Simulation summary

HSE06 on r2SCAN geometries gives an O atom (bonded to 2 Ga; to 2 Ga and 1 Zn without the defect; 1.61 Å from the defect) at interstitial H (charge -1; as a hydroxyl; nearest metals Ga at 2.3 Å, Ga at 2.4 Å, Ga at 2.6 Å, Zn at 2.7 Å and Ga at 3.1 Å) in amorphous Ga-Zn-O with Ga:Zn = 5:1 (remark: such values missed their lab check; a learned potential made the glass; metals trap two of the electrons) a C_Q(¹⁷O) of -5.99 MHz.

LAK on r2SCAN geometries gives an O atom (bonded to 2 In and 1 Zn; 2.91 Å from the defect) at an O vacancy with one H 2.6 Å away (charge -1; as H on metal; the missing O was bonded to 3 In; the metals nearest to the vacant site are In at 1.5 Å, In at 2.0 Å, In at 2.3 Å, Ga at 3.1 Å and Zn at 3.2 Å) in In-Ga-Zn oxide (amorphous, 2:3:1 metal atomic ratio) (remark: such values missed their lab check; a learned potential made the glass; metals trap two of the electrons, and in HSE06 such forms are almost never as stable as charge +1) a C_Q(¹⁷O) of 4.78 MHz.